First-principles data

[derived from AMSET without the carriers' screening of phonons (r²SCAN's bands fitted to HSE06's, with spin-orbit coupling), and from the phonons' Boltzmann equation (r²SCAN)] Sc3InS6 (space group R3): peak figure of merit with holes at 900 K for the lattice scaled from 300 K = 0.43